First-principles data

formula & system & method & remark & initial-state ΔBE(O 1s) vs. the O mean in the defect-free film [eV] & initial-state O 1s core-level binding energy shift relative to the same atom in the defect-free structure [eV] \\
\hline
low-density amorphous structure of InGaZnO$_4$ at 5.24 grams per cubic centimetre & O atom (bonded to 2 In and 1 Ga; 3.88 Å from the defect) at interstitial H (charge +1; as a hydroxyl; nearest metals Zn at 2.4 Å, In at 2.6 Å, Zn at 2.6 Å, Zn at 2.8 Å and In at 2.9 Å) & r²SCAN & not checked against measurements; a learned potential made the glass; without the cell's charged background, about 0.2 eV higher per unit of positive charge; with the core hole its sign may differ & 0.31 & 0.29 \\